DFT results

the reaction Ir(acac)(CO)2(g) + 12 O3(g) → Ir(s) + 7 CO2(g) + 3/2 H2(g) + 12 O2(g) + 2 H2O(g) (acac: acetylacetonate) was studied in ωB97M-V with measured sublimation enthalpies (remark: this method missed its lab check), where its reaction enthalpy at 298 K equals -48.84 eV.
Within ωB97M(2) with measured sublimation enthalpies, the reaction RuCp2(g) + 5 H2(g) → Ru(s) + 5 C2H4(g) (remark: the same calculation in ωB97M-V missed its lab check) is found to have a reaction enthalpy at 298 K of 0.80 eV.
Within ωB97M(2) with measured sublimation enthalpies and rev-vdW-DF2's formation energy of the solid, the reaction Ti(N(CH3)2)3Cp(g) + 2 SiH4(g) → TiSi2(s) + 3 CH3NCH2(g) + 5/2 C2H4(g) + 3 H2(g) (remark: the same calculation in ωB97M-V missed its lab check) is found to have a reaction enthalpy at 298 K of 3.32 eV.
Within ωB97M(2) with measured sublimation enthalpies and rev-vdW-DF2's formation energy of the solid, the reaction Co(acac)3(g) + 2 SiHCl3(g) + 3/2 H2(g) → CoSi(s) + SiCl4(g) + 6 C2H4(g) + 3 CO2(g) + 2 HCl(g) (acac: acetylacetonate) (remark: the same calculation in ωB97M-V missed its lab check) is found to have a reaction enthalpy at 298 K of 4.08 eV.
the reaction 1/2 [RhCl3]2(g) + 4 AlI3(g) → RhAl(s) + 3 AlClI2(g) + 3 I2(g) was studied in CCSD(T) with measured sublimation enthalpies and rev-vdW-DF2's formation energy of the solid, where its reaction enthalpy at 298 K equals -1.45 eV.
Within CCSD(T) with measured sublimation enthalpies, deposition of solid Mo from gaseous Mo(CH$_{2}$CHCH$_{2}$)$_{4}$ and N$_{2}$O by Mo(CH$_{2}$CHCH$_{2}$)$_{4}$ + 24 N$_{2}$O → Mo + 12 CO$_{2}$ + 10 H$_{2}$ + 24 N$_{2}$, with all other species gaseous is found to have a reaction enthalpy at 298 K of -73.44 eV.
Within ωB97M-V with measured sublimation enthalpies and rev-vdW-DF2's formation energy of the solid, the reaction Co(acac)3(g) + 2 SiHCl3(g) + 13/2 H2(g) → CoSi2(s) + 2 CH2CO(g) + 5 C2H4(g) + CO(g) + 6 HCl(g) + 3 H2O(g) (acac: acetylacetonate) (remark: this method missed its lab check) is found to have a reaction enthalpy at 298 K of 7.99 eV.
Within ωB97M(2) with measured sublimation enthalpies and rev-vdW-DF2's formation energy of the solid, the reaction NiCp(NO)(g) + Si2H6(g) → NiSi2(s) + 2 C2H2(g) + CO(g) + 2 H2(g) + NH3(g) (remark: the same calculation in ωB97M-V missed its lab check) is found to have a reaction enthalpy at 298 K of 0.53 eV.